Simulation summary

YbTe (No. 225) | DFT-PBEsol | mass per unit volume: 8.269 g/cc | mean nearest-neighbour (NN) spacing: 3.114 Å | lattice parameter along the a axis: 6.227 Å | average distance from the Yb site to its 6 nearest neighbors: 3.114 Å; vs experiment: a = 6.36 Å
NbMoSi (No. 189) | DFT-PBE | mass per unit volume: 7.737 g/cc | mean nearest-neighbour (NN) spacing: 2.570 Å | lattice parameter along the a axis: 6.946 Å | length of lattice vector c: 3.343 Å | average distance from the Mo site to its 4 nearest neighbors: 2.534 Å
LuB<sub>6</sub> (No. 221) | DFT (r2SCAN) | mass per unit volume: 5.915 g/cc | mean nearest-neighbour (NN) spacing: 1.810 Å | lattice parameter along the a axis: 4.068 Å | average distance from the Lu site to its 24 nearest neighbors: 2.988 Å; vs experiment: density = 5.74 g/cm³ (X-ray), a = 4.11 Å (cubic, CsCl type)
HfGeSi (Fdd2) | DFT (r2SCAN) | mass per unit volume: 9.235 g/cc | mean nearest-neighbour (NN) spacing: 2.662 Å | lattice parameter along the a axis: 5.118 Å | lattice constant b: 8.965 Å | length of lattice vector c: 8.754 Å | average distance from the Hf site to its 10 nearest neighbors: 2.844 Å